* Mg2YSi2 (space group P4/mmm), neutral yttrium-site vacancy, 30-atom cell, from the pure elements: HSE06 (remark: doubtful: it includes the strain energy of another functional's geometry) energy of formation 3.68 eV